| compound | system | theory | remark | result |
|---|---|---|---|---|
| amorphous InGaZnO$_4$ with 6.9 OH groups/nm² | Si atom (in Cl4Si2; bonded to Cl and Si, and to 2 O of the surface) of the adsorbed product of the step O-H* + O-Si(SiCl3)Cl2* → (O)2Si(SiCl3)Cl* + HCl (earlier: Si2Cl6 binds at O-H and loses Cl as HCl; SiCl3 = trichlorosilyl), adsorbed at an areal density of 0.86/nm² | HSE06 ΔSCF on r2SCAN+rVV10 geometries | its lab check passed, but had no case like this; one small patch, and a learned potential made the glass; the surface is metastable, as it has a lower form; the product may have lower forms | silicon 2p3/2 ionisation energy referred to the adsorbate-free surface's vacuum level after calibration against a single measured line 106.82 eV |
| Si(100)-(2×1), with one Cl on each dimer atom | surface Si atom (bonded to Cl and 2 Si, and to O of the adsorbate; 1.9 Å below the adsorbate-free surface's top heavy atom) beside reacted HCOOH (inserted into a surface Si-Si bond), coverage 0.85 per nm² | r2SCAN ΔSCF on r2SCAN+rVV10 geometries | other products may be lower | silicon 2p3/2 ionisation energy referred to the adsorbate-free surface's vacuum level after calibration against a single measured line 106.48 eV; XPS chemical shift of Si 2p3/2 from the substrate component 1.56 eV; Si 2p3/2 CLS in the initial-state approximation, relative to the substrate peak 0.99 eV; core-hole screening contribution to the Si 2p3/2 BE shift relative to the substrate signal 0.57 eV |
| uncovered (111) face of CoSi$_2$ with a terminal silicon–cobalt–silicon trilayer | surface Si atom (bonded to 3 Co and 3 Si, and to Br of the adsorbate; 0.1 Å below the adsorbate-free surface's top heavy atom) beside adsorbed atomic Br, adsorbed at an areal density of 0.91/nm² | RPBE ΔSCF on r2SCAN+rVV10 geometries | its lab check passed, but had no case like this | Si 2p3/2 BE (vs. E$_F$, one-point calibration to experiment) 99.47 eV; XPS chemical shift of Si 2p3/2 from the substrate component -0.03 eV |
| bare β-Si3N4(0001) | surface Si atom (bonded to 3 N; 0.5 Å below the surface's top heavy atom; one of 9 alike) | r2SCAN ΔSCF on r2SCAN+rVV10 geometries | its lab check passed, but had no case like this; the surface is metastable, as it has a lower form; less sure, as electrons probably drifted into a level that the hole pulls down | Si 2p3/2 core ionization energy (vacuum-level reference, calibrated using one measured peak) 107.24 eV; XPS chemical shift of Si 2p3/2 from the substrate component 0.43 eV; core-hole screening contribution to the Si 2p3/2 BE shift relative to the substrate signal -0.13 eV |
| amorphous SiO2 with 4.1 OH per nm² | Si atom (in Cl2HOSi; bonded to O and 2 Cl, and to O of the surface) of the adsorbed product of the step O-SiCl3* + H2O → O-SiCl2(OH)* + HCl (earlier: SiCl4 binds at O-H and loses Cl as HCl), coverage 0.69 per nm² | r2SCAN ΔSCF on r2SCAN+rVV10 geometries | its lab check passed, but had no case like this; one small patch, and a learned potential made the glass; the surface is metastable, as it has a lower form; the product may have lower forms | silicon 2p3/2 ionisation energy referred to the adsorbate-free surface's vacuum level after calibration against a single measured line 109.09 eV; XPS chemical shift of Si 2p3/2 from the substrate component 0.23 eV; Si 2p3/2 CLS in the initial-state approximation, relative to the substrate peak 0.25 eV; core-hole screening contribution to the Si 2p3/2 BE shift relative to the substrate signal -0.02 eV |
| Si-face 4H-SiC(0001) with 1 ML of H in on-top sites | surface Si atom (bonded to H and 3 C; level with the surface's top heavy atom; one of 12 alike) | r2SCAN ΔSCF on r2SCAN+rVV10 geometries | - | Si 2p3/2 core ionization energy (vacuum-level reference, calibrated using one measured peak) 105.52 eV; XPS chemical shift of Si 2p3/2 from the substrate component -0.11 eV; Si 2p3/2 CLS in the initial-state approximation, relative to the substrate peak -0.35 eV; core-hole screening contribution to the Si 2p3/2 BE shift relative to the substrate signal 0.24 eV |
| gaseous bis(bis(trimethylsilyl)amido)germanium (Ge(hmds)2) | Si atom (bonded to N and 3 C; one of 4 alike), isolated-molecule calculation | PBEsol ΔSCF on r2SCAN+rVV10 geometries | - | Si 2p3/2 core ionization energy (vacuum-level reference, calibrated using one measured peak) 105.70 eV; ΔE$_B$(Si 2p3/2) relative to Si bound to 4 H in SiH$_4$(g) -1.40 eV |
| O(2×2)/Ru(0001) surface with hcp-site O at 1/4 ML coverage | Si atom (bonded to 3 H and N) of intact adsorbed SiH3(NMe2), adsorbed at an areal density of 0.99/nm² | RPBE ΔSCF on r2SCAN+rVV10 geometries | its lab check passed, but had no case like this; at best metastable, as a reacted form is lower | Si 2p3/2 BE (vs. E$_F$, one-point calibration to experiment) 100.81 eV |
| bare (010) surface of NiSi (space group Pnma, b < a and b < c) | surface Si atom (bonded to 4 Ni and Si, and to B of the adsorbate; 0.2 Å above the adsorbate-free surface's top heavy atom) beside intact adsorbed BCl3, adsorbed at an areal density of 0.89/nm² | r2SCAN ΔSCF on r2SCAN+rVV10 geometries | its lab check passed, but had no case like this; the thin slab distorts; the surface is metastable, as it has a lower form; at best metastable, as a reacted form is lower | Si 2p3/2 BE (vs. E$_F$, one-point calibration to experiment) 99.00 eV; XPS chemical shift of Si 2p3/2 from the substrate component -0.57 eV; Si 2p3/2 CLS in the initial-state approximation, relative to the substrate peak -0.61 eV; core-hole screening contribution to the Si 2p3/2 BE shift relative to the substrate signal 0.04 eV |
| gaseous hydroxytrimethylsilane (SiMe3(OH)) | Si atom (bonded to O and 3 C), isolated-molecule calculation | HSE06 ΔSCF on r2SCAN+rVV10 geometries | - | Si 2p3/2 core ionization energy (vacuum-level reference, calibrated using one measured peak) 106.50 eV; ΔE$_B$(Si 2p3/2) relative to Si bound to 4 H in SiH$_4$(g) -0.60 eV |
| adsorbate-free Cu(111) | Si atom (bonded to 2 H and 2 Cl, and to 2 Cu of the surface) of intact adsorbed SiH2Cl2, adsorbed at an areal density of 1.14/nm² | r2SCAN ΔSCF on r2SCAN+rVV10 geometries | its lab check passed, but had no case like this | Si 2p3/2 BE (vs. E$_F$, one-point calibration to experiment) 101.41 eV |
| bare C54-TiSi2(001) | surface Si atom (bonded to 2 Si and 4 Ti, and to Pt of the adsorbate; level with the adsorbate-free surface's top heavy atom; one of 2 alike) beside reacted Pt(MeCp)Me3 (split into C3H9Pt (on Si and Ti) and C6H7 (on Ti)), coverage 0.64 per nm² | RPBE ΔSCF on r2SCAN+rVV10 geometries | its lab check passed, but had no case like this; the thin slab distorts; the surface is metastable, as it has a lower form; other products may be lower | Si 2p3/2 BE (vs. E$_F$, one-point calibration to experiment) 99.37 eV; XPS chemical shift of Si 2p3/2 from the substrate component 0.29 eV |
| H/Si$_{0.5}$Ge$_{0.5}$(100)-(2×1) with two H per dimer, one on each atom | Si atom (in ClH2Si; bonded to 2 H and Cl, and to Si of the surface) of the adsorbed product of the step Si-H* + SiH2Cl2 → Si-SiH2Cl* + HCl, adsorbed at an areal density of 0.82/nm² | PBEsol ΔSCF on r2SCAN+rVV10 geometries | its lab check passed, but had no case like this; one random arrangement of the alloy; the product may have lower forms | silicon 2p3/2 ionisation energy referred to the adsorbate-free surface's vacuum level after calibration against a single measured line 105.50 eV; XPS chemical shift of Si 2p3/2 from the substrate component 1.41 eV |
| amorphous Al$_2$O$_3$ with 7.2 OH groups/nm² | Si atom (bonded to 2 H and I, and to O of the surface) of intact adsorbed SiH2I2, adsorbed at an areal density of 0.90/nm² | HSE06 ΔSCF on r2SCAN+rVV10 geometries | its lab check passed, but had no case like this; one small patch, and a learned potential made the glass; the surface is metastable, as it has a lower form; partly dissociated, with a bond stretched by over 18%; a bond of the surface opens | silicon 2p3/2 ionisation energy referred to the adsorbate-free surface's vacuum level after calibration against a single measured line 107.26 eV |
| (10$\bar{1}$0)-oriented AlN whose outermost Al atoms each carry one OH and whose outermost N atoms each carry one H | Si atom (in Cl3Si; bonded to 3 Cl, and to O of the surface) of reacted SiCl4 (split into Cl3Si (on O) and Cl (with no bond to the surface)), adsorbed at an areal density of 1.08/nm² | PBEsol ΔSCF on r2SCAN+rVV10 geometries | its lab check passed, but had no case like this; the surface is metastable, as it has a lower form; other products may be lower | silicon 2p3/2 ionisation energy referred to the adsorbate-free surface's vacuum level after calibration against a single measured line 107.55 eV |
| bare monoclinic HfO2(-111) | Si atom (in C4H12NSi; bonded to 2 H and N, and to O of the surface) of reacted SiH2(NHtBu)2 (split into C4H12NSi (on Hf and O) and C4H10N (on Hf)), coverage 0.76 per nm² | r2SCAN ΔSCF on r2SCAN+rVV10 geometries | its lab check passed, but had no case like this; other products may be lower | silicon 2p3/2 ionisation energy referred to the adsorbate-free surface's vacuum level after calibration against a single measured line 107.15 eV |
| Mo(110) with half a monolayer of O adsorbed at three-fold hollows in a (2×1) pattern | Si atom (in F3Si; bonded to 3 F, and to O of the surface) of reacted SiF4 (split into F3Si (on O) and F (on Mo)), adsorbed at an areal density of 0.89/nm² | PBEsol ΔSCF on r2SCAN+rVV10 geometries | its lab check passed, but had no case like this; other products may be lower | Si 2p3/2 BE (vs. E$_F$, one-point calibration to experiment) 103.78 eV |
| bare RuAl (110) substrate | Si atom (bonded to 2 H and 2 I) of intact adsorbed SiH2I2, adsorbed at an areal density of 1.00/nm² | PBEsol ΔSCF on r2SCAN+rVV10 geometries | its lab check passed, but had no case like this; at best metastable, as a reacted form is lower | Si 2p3/2 BE (vs. E$_F$, one-point calibration to experiment) 101.08 eV |
| bare TiN(100) | Si atom (bonded to 3 H and N, and to N of the surface) of intact adsorbed SiH3(NiPr2), coverage 0.86 per nm² | RPBE ΔSCF on r2SCAN+rVV10 geometries | its lab check passed, but had no case like this | Si 2p3/2 BE (vs. E$_F$, one-point calibration to experiment) 101.55 eV |
| bare cubic TaN(100), distorted | Si atom (in C3H9Si; bonded to 3 C, and to Ta of the surface) of reacted SiMe3Cl (split into C3H9Si (on Ta) and Cl (on Ta)), coverage 0.65 per nm² | PBEsol ΔSCF on r2SCAN+rVV10 geometries | its lab check passed, but had no case like this; the thin slab distorts; the surface is metastable, as it has a lower form; the slab is probably too thin, so it may be 0.4 eV off; other products may be lower | Si 2p3/2 BE (vs. E$_F$, one-point calibration to experiment) 99.40 eV |
| adsorbate-free Ir(111) | Si atom (in Cl3Si; bonded to 3 Cl, and to Ir of the surface) of reacted SiCl4 (split into Cl3Si (on Ir) and Cl (on Ir)), adsorbed at an areal density of 0.98/nm² | PBEsol ΔSCF on r2SCAN+rVV10 geometries | its lab check passed, but had no case like this; other products may be lower | Si 2p3/2 BE (vs. E$_F$, one-point calibration to experiment) 101.31 eV |